DFT results

- VW5Sn2 (P-4m2): MACE-MPA-0 (machine-learned potential) (remark: without LO-TO splitting) maximum zone-center phonon frequency (no LO-TO splitting) 206 cm⁻¹
- BAl3PSb3 (R3m): PET-OMAD-S (machine-learned potential) (remark: without LO-TO splitting) maximum zone-center phonon frequency (no LO-TO splitting) 565 cm⁻¹
- Ru5Au (P4/mmm): DFT (PBEsol) (remark: without LO-TO splitting) maximum zone-center phonon frequency (no LO-TO splitting) 236 cm⁻¹
- Cs2NbVS4 (P-6m2): SevenNet-0 (machine-learned potential) (remark: without LO-TO splitting) maximum zone-center phonon frequency (no LO-TO splitting) 378 cm⁻¹